[r²SCAN+rVV10] LiHgTaS4 [I-4]: D_calc = 5.17 g cm⁻³, E_hull (compound itself excluded from the hull) = 104 meV/atom, cohesion energy = 4.14 eV per atom
[r²SCAN+U] NiMgO2 [R-3m, rhombohedral]: D_calc = 5.18 g cm⁻³, E_hull (compound itself excluded from the hull) = 17 meV/atom